First-principles data

Within DLPNO-CCSD(T)/CBS//B3LYP-D4 plus ωB97M-V/SMD solvation, the reaction of water with SiH(SiH3)2-Cl (a cluster model for silicon previously etched with a halogen) that breaks the Si-Cl bond in aqueous solution (+3 explicit H2O, pure H2O, associative) (remark: this method missed its lab check; the change with temperature is unreliable; rough, as its top isn't a saddle) is found to have a log10(k_Eyring/s⁻¹) per bond at 80 °C in pure water of 6.1 and a log10(k_Eyring/s⁻¹) per bond at 160 °C in pure water of 5.9.

Within DFT (PBEsol), tetragonal Y2MgCu2 (No. 127) (r2SCAN-relaxed structure) is found to have an average carrier speed at the Fermi level of 3.55 ×10⁵ m/s.